First-principles data

Q: What does DFT-HSE06 give for a nanosheet of CdI2?
A: The CBM depth below vacuum is 3.6 eV.

Q: What does DFT-PBE give for the v(Mg)^{0} defect in MgH2MoO5 in P-1 (supercell of 36 atoms)?
A: The average nearest-neighbor outward relaxation at the defect site is 0.000 Å and the maximum host-atom displacement is 2.415 Å.

Task: estimate the PET-OMat-S (machine-learned potential) result for a neutral Ge vacancy (site 2 of 2) in Sn3Ge2SiN8 in Pm (28-atom cell, from the pure elements).
Answer: energy of formation 8.0 eV

Q: What does PW91 give for the (010) Nb2AsP surface in Imm2 (film thickness 3.4 Å) (remark: doubtful: it includes the strain energy of another functional's geometry)?
A: The surface energy γ is 1.8 J/m2.

Task: estimate the PBE+D3(BJ) result for the (100) surface of Ga3AsSb2 in I-4m2 (4.2 Å film) (remark: doubtful: it includes the strain energy of another functional's geometry).
Answer: surface energy γ 0.6 J/m2

Q: What does DFT (LDA) give for CuAuSn in I4/mmm?
A: The density of states within about 0.2 eV of the Fermi energy is 0.287 states/eV per atom.

Task: estimate the DFT-PBE result for a neutral Fe vacancy in LiNbO3-type ScFeO3 in R3c (40-atom cell).
Answer: average nearest-neighbor outward relaxation at the defect site 0.201 Å and maximum host-atom displacement 0.272 Å

Task: estimate the DFT-PBE result for InGaB2Sb4 in Cm.
Answer: highest Gamma-point phonon wavenumber of the calculated cell 510.4 cm⁻¹